Computed values

Ag4TeSe2S3 (C2/m) was studied in DFT-PBEsol, where its mean atomic volume equals 19.4 A^3/atom.
ordered Hf<sub>4</sub>AuSi<sub>0.5</sub>Ge<sub>0.5</sub>C<sub>2</sub> (Imm2, No. 44) was studied in DFT-PBEsol, where its mean atomic volume equals 15.7 A^3/atom.
Within DFT-PBEsol, an In<sub>2</sub>S<sub>2</sub>Se(001) slab (C2/c, No. 15) (14.9 Å thick) is found to have a surface energy of 0.16 J/m^2.
Within DFT-r2SCAN, Ni<sub>4</sub>Ru<sub>5</sub>CoRh<sub>2</sub> (Cm, No. 8) is found to have a mean interatomic distance between cobalt and its 12 nearest neighbouring atoms of 2.579 angstrom and a mean interatomic distance between ruthenium and its 12 nearest neighbouring atoms of 2.613 angstrom.
Within HISS, BiCu<sub>3</sub>O<sub>4</sub> (Pm-3n, No. 223) is found to have a D(E) averaged from about 0.4 eV below to about 0.4 eV above E<sub>F</sub> of 0.315 states/eV per atom.
Substitutional In on the Pt site in Pt<sub>2</sub>Nb (Immm, No. 71) (1 out of 18) was studied in DFT-HSE06, where its D(E) averaged from about 0.4 eV below to about 0.4 eV above E<sub>F</sub> equals 0.395 states/eV per atom.
an AuIr<sub>2</sub>La<sub>3</sub>Mg<sub>3</sub>(10-10) slab (P-62m, No. 189) (19.6 Å thick) was studied in DFT-HSE06, where its work function equals 2.41 eV.
Within DFT (LDA), a CrKO<sub>2</sub>(11-20) slab (P6<sub>3</sub>/mmc, No. 194) (7.6 Å thick) (remark: not the ground state; doubtful: it includes the strain energy of another functional's geometry) is found to have a surface energy of 1.31 J/m^2.
Within B3LYP, a neutral Hg-on-Te antisite (next to 3 Cd and 1 Hg) in ordered Cd<sub>0.8</sub>Hg<sub>0.2</sub>S<sub>0.6</sub>Te<sub>0.4</sub> (Cm, No. 8) (30 atoms per supercell) is found to have a calculated maximum bandgap in the neighbourhood of the Fermi energy of 1.590 eV and a calculated energy separation between the highest filled and lowest empty states of 1.590 eV.
When ZnLi2SiS4 (orthorhombic) is measured, the band gap is 3.9 eV. ZnLi<sub>2</sub>SiS<sub>4</sub> (I-4, No. 82) was studied in DFT-HSE06, where its calculated VBM–CBM gap equals 4.48 eV.
A neutral Sb-site vacancy (site 2 of 4) in a sheet of ordered Sb<sub>2</sub>S<sub>0.5</sub>Se<sub>0.5</sub>Te<sub>2</sub> (20 atoms per supercell) was studied in DFT-PBEsol (remark: doubtful), where its work function equals 5.08 eV.
Within DFT-r2SCAN, a Fe<sub>2</sub>CeP<sub>2</sub>(100) slab (I4/mmm, No. 139) (5.7 Å thick) is found to have a calculated VBM–CBM gap of 0.00 eV.